Calculated properties

Within r2SCAN+rVV10, Ti4Ge2N7 in P-3m1, #164 is found to have a magnetic moment of 0.00 μ_B/atom.
magnesium tin oxide (Mg4Sn3O10) in P-1, #2 was studied in r²SCAN, where its magnetic moment equals 0.00 μ_B/atom.
Within HSE06, La3Cu3Bi4 intermetallic in I-43d, #220 is found to have an average volume per atom of 25.6 Å^3/atom.
indium aluminum sulfide (InAlS3) in P61, #169 was studied in r²SCAN, where its highest piezoelectric coupling k² for thickness-longitudinal vibration equals 0.3 %, its piezoelectric charge coefficient d33 along the direction of its maximum equals 2.9 pC/N, its maximum longitudinal piezoelectric stress coefficient equals 0.15 C m⁻², its largest thin-film transverse piezoelectric coefficient e31,f equals 0.10 C m⁻², its highest longitudinal piezoelectric g constant equals 27.8 mV m/N and its max. harvester FoM e31,f²/ε equals 0.1 GPa.
TlIn8Pb2 intermetallic in C2/m, #12 was studied in r²SCAN, where its average volume per atom equals 27.7 Å^3/atom.
Within PBEsol, T1-pentamolybdenum trisilicide is found to have a formation energy of -0.31 eV atom⁻¹. As measured, it has a formation enthalpy of -285 kJ/mol (298 K).
Within PBEsol, KZnGaAl2P4 in P3m1, #156 is found to have a calculated smallest direct band-gap energy Eg,dir of 1.53 eV.
Within B3LYP, sodium scandium titanium oxide (NaScTi15O32) in Pmm2, #25 is found to have a calculated energy gap of 4.88 eV.
Mg3HfNi8Ga4 intermetallic in Pm-3m, #221 was studied in a learned potential, quasi-harmonic to first order, on a structure that the potential relaxed and DFT didn't, where its linear thermal expansion coefficient αc at 300 K calculated with a machine learning interatomic potential equals 14.9 ×10⁻⁶ K⁻¹.
Within r²SCAN, monoclinic InGaO3 in C2/m is found to have a formation energy of -1.96 eV atom⁻¹.
MnRh2O4 in Fd-3m (wavelength: 193) was studied in HSE06 with independent particles, where its optical absorption coefficient at 193 nm (HSE06 bands) equals 42.96 per μm and its independent-particle optical dielectric constant from the HSE06 band structure equals 5.46.
Within r²SCAN, Mg2Hf(CN2)N2 in P-3m1, #164 is found to have a magnetic moment of 0.00 μ_B/atom.